Computed values

LuO₄W (P2/c) ((010) in-plane biaxial strain of +2.4%) was studied in DFT-r2SCAN, where its longest distance from Lu to its first shell of neighbours equals 2.317 Å and its strain normal to the (010) plane equals -2.822 %.
Within DFT-r2SCAN, Lu₃P₆YZr₂ (Amm2) is found to have a longest distance from Lu to its first shell of neighbours of 2.773 Å.